{"compound": "AlN(0001) slab in which three of every four top aluminum atoms carry NH2 and the fourth carries NH3", "system": "reaction RuCpEt(CO)2 → Ru(C5H5)Et(CO)* + CO (RuCpEt(CO)2 = dicarbonyl(cyclopentadienyl)(ethyl)ruthenium), 1.00 nm² surface unit cell", "method": "r²SCAN+rVV10", "remark": "the polar slab has an unscreened field", "Ru–N separation at the saddle point for the bond that forms [Å]": 3.21, "dTS(Ru–C) of the bond cleaved in the reaction [Å]": 2.85, "lower bound on ν_imag of the transition state [cm-1]": 70, "zero-point correction to the TS energy referenced to the separated reactants [eV]": -0.08}